{"compound": "Yb3Ag2Al7", "space_group": "R-3m", "method": "r²SCAN", "N(EF) [per eV per atom]": 0.63}
{"compound": "HfTcRhSn", "space_group": "F-43m", "method": "r²SCAN", "N(EF) [per eV per atom]": 0.036}
{"compound": "NiAs-type FeN", "space_group": "P63/mmc", "method": "r²SCAN", "N(EF) [per eV per atom]": 0.26}
{"compound": "La3Ni2Sn4", "space_group": "C2/m", "method": "r²SCAN", "N(EF) [per eV per atom]": 0.55}